Computed values

triclinic C<sub>2</sub>H<sub>7</sub>N<sub>3</sub>S<sub>2</sub> in P-1, pressurized to 1 GPa | HSE06+D3(BJ) | calculated minimum direct band gap 2.465 eV